Calculated properties

crystal; symmetry; case; experiment; functional; remark; result
MnFePtNi3(110); #99; 3.7 Å thick layer; -; HSEsol; -; work function φ 4.54 eV
MgScRhZn; #216; Cu at the Rh position (Cu_Rh), 1-in-8 replacement; -; HSE; -; substitution energy E_sub 1.11 eV
Be2Ge2PAs3; #5; Sn at the Ge position (Sn_Ge), 1-in-8 replacement; -; r²SCAN; -; "lattice parameter a 12.04 angstrom; lattice parameter b 5.382 angstrom; cell parameter along the c axis 5.375 angstrom; ⟨d_NN⟩ (dopant site, 4-fold coordination) 2.545 angstrom; per-atom volume change ΔV/V_0 1.623 %"
ZnO; #156; Al at the Zn position (Al_Zn) (site 6 of 6), 1-in-18 replacement; undoped ZnO (wurtzite, P63mc): band gap 3.37 eV (bulk); HSE; -; "computed largest gap near E_F 1.869 eV; computed energy gap between occupied and unoccupied states 0.000 eV"
Ti6PdIn; #200; neutral Pd vacancy (V_Pd), 32-atom simulation cell; -; HSE; -; near-Fermi-level density of states (DOS, window half-width ≈ 0.4 eV) 0.759 states/eV per atom
Ba3Ga2Al3; P63/mmc; Li substituting for Ga, 1 in 8; -; r²SCAN; -; near-Fermi-level density of states (DOS, window half-width ≈ 0.4 eV) 0.435 states/eV per atom
Cs2Li2ThSe4; #12; neutral Cs vacancy (V_Cs), 27-site supercell, all Δμ = 0 relative to the elemental phases; -; HSE; doubtful: it includes the strain energy of another functional's geometry; ΔE_f 3.62 eV
PdAg2F6; #162; neutral Pd antisite on the Ag site (Pd_Ag), 27-site supercell, all Δμ = 0 relative to the elemental phases; -; SCAN; doubtful: it includes the strain energy of another functional's geometry; ΔE_f 0.75 eV
Nb7Pt; #166; Pd at the Pt position (Pd_Pt), 1-in-4 replacement; -; HISS; -; near-Fermi-level density of states (DOS, window half-width ≈ 0.4 eV) 0.586 states/eV per atom
ZrNi5Al4; #123; -; -; EAM (force field); without LO-TO splitting; highest optical phonon frequency at Γ 285 cm-1
La2FeAlO6; #87; -; -; HSE; "not the ground state; doubtful"; computed largest gap near E_F 3.503 eV
L21 ScPd2Ga(110); -; 20.0 Å thick layer; -; GGA-PBEsol; -; surface energy γ 1.35 J/m^2
Ba2SiTe4; #11; Sr at the Ba position (Sr_Ba) (site 2 of 2), 1-in-8 replacement; -; evGW0@r2SCAN; -; "computed largest gap near E_F 2.266 eV; computed energy gap between occupied and unoccupied states 2.266 eV"
Cs2AgBiI6 double perovskite; -; -; -; MS2; doubtful: it includes the strain energy of another functional's geometry; E_f -1.01 eV/atom
Ag2ZnCl4; #82; Ga at the Zn position (Ga_Zn), 1-in-5 replacement; -; PET-OMat-S (machine-learned potential); -; substitution energy E_sub 1.06 eV
Pt4Cu5Al; #2; -; -; EAM (force field); without LO-TO splitting; highest optical phonon frequency at Γ 311 cm-1
Y2Cr2CSi2; C2/m; (100) surface, 4.3 Å film; -; r²SCAN; -; magnetic moment per atom 1.19 μB per atom
LaZnPO(100); #129; 6.0 Å thick layer; -; N12-SX; -; IP 3.96 eV
CrSeBr; #59; sheet, 2 ML; -; rVV10; -; conduction band minimum below the vacuum level 5.72 eV
Au3Cu3Ga; #176; -; -; r²SCAN; -; E_f -0.07 eV/atom
In3BN4; #186; -; -; HSE; -; "lattice parameter a 6.552 angstrom; cell parameter along the c axis 5.334 angstrom"
KBaSb; #216; Si at the Sb position (Si_Sb), 1-in-8 replacement; -; DFT-LDA; -; "net magnetic moment of the simulation cell (spin only) 0.997 μ_B; highest spin moment of any atom 0.163 μ_B"
InGa3P3As; Cm; Si substituting for P (site 2 of 4), 1 in 12; -; MACE-MPA-0 (machine-learned potential); -; substitution energy E_sub 1.17 eV
ZrGeO4; #88; Re at the Ge position (Re_Ge), 1-in-8 replacement; -; GGA-PBEsol; doubtful: two programs disagree under PBEsol; highest spin moment of any atom 0.469 μ_B